First-principles data

compound  space group  system  theory  remark  result
amorphous 4:1:1 indium-gallium-zinc oxide  -  O atom (bonded to 2 In and 2 Ga; 3.11 Å from the defect) at an O vacancy (charge 0; the missing O was bonded to 2 In and 2 Ga; nearest metals Ga at 1.5 Å, Ga at 1.7 Å, In at 2.3 Å, In at 2.4 Å and Ga at 3.4 Å)  HSE06 on r²SCAN geometries  such values missed their lab check; a learned potential made the glass; the structure isn't a minimum in HSE06  electric quadrupole coupling constant C_Q of the O-17 nucleus 1.55 MHz
bare W(110)  -  ordered monolayer of the alkyne C20H38 (R-C≡CH → RCC* + ½ H2, R = octadecyl)  optB88-vdW on rev-vdW-DF2 geometries  this kind of calculation missed its lab check  molecular areal density of lowest energy per molecule (candidates 3.54, 4.04 and 4.72) 3.54 molecules/nm²
gas-phase reaction MoCl5 + NH3 → MoCl4(NH2) + HCl  -  -  PBE0-D3(BJ)  -  magnitude of the imaginary frequency at the transition state 423 1/cm; d(N-H) of the breaking bond in the transition state 1.492 Å; d(Mo-Cl) of the breaking bond in the transition state 3.058 Å; length of the incipient Cl-H bond at the first-order saddle point 1.406 Å; length of the incipient Mo-N bond at the first-order saddle point 2.002 Å
the reaction CH3CH2CH2* → CH3CHCH2* + H* on Mo(110)  -  -  optB88-vdW//rev-vdW-DF2  not checked against measurements  energy change of the surface reaction, each species adsorbed on its own -0.46 eV
amorphous In-Ga oxide (In:Ga = 3:1)  -  O atom (bonded to 3 In; 3.07 Å from the defect) (the lower in shift of 2 such) at interstitial H (charge -1; as H on metal; nearest metals In at 1.9 Å, In at 2.0 Å, Ga at 3.0 Å, In at 3.1 Å and In at 3.4 Å)  r²SCAN  not checked against measurements; a learned potential made the glass; usually not the lowest form at this charge; includes a lasting rearrangement of the glass; without the cell's charged background, about 0.2 eV higher per unit of positive charge; with the core hole its sign may differ  O 1s BE shift (initial state only) vs. mean O BE of the defect-free film -0.35 eV; initial-state contribution to the O 1s binding energy shift, referenced to the same atom with no defect present -0.03 eV
β-Si3N4(0001) with 6.0 NH2 and 6.0 NH per nm²  -  etch step (*N)2(*NH)Sn(NH2) + HF(g) + H2O(g) → (*N)2(*NH)SnF + H2O(g) + NH3(g) (HF replacing NH2, with H2O as the proton's relay; Sn in place of the reacting Si atom), 1.50 nm² cell  HSE06-D3(BJ)//r²SCAN+rVV10  not checked against measurements  total binding energy of the two coadsorbed reactants relative to the free molecules and surface (negative if bound) -1.34 eV; reaction energy from separated reactants to separated products -0.56 eV; ΔE (separated reactants → adsorbed products) -1.45 eV; ΔE_des for removal of both gas-phase products 0.89 eV
HfF7³⁻ ion in water solution  -  capped trigonal prismatic, singlet  B3LYP-D4/C-PCM with 12 explicit outer waters  -  av. Hf–F bond distance 2.093 Å; number of hydrogen bonds donated to outer-sphere water molecules 0.00; number of HOH···solute hydrogen bonds from the outer waters 12
NiCl2 (bulk)  R-3m  etch reaction NiCl2(s) + 2 PEt3(g) → NiCl2(PEt3)2(g)  rev-vdW-DF2//r²SCAN+rVV10  only r2SCAN+rVV10 has a lab check's verdict; another spin state is close in energy  overall reaction energy per atom removed -1.59 eV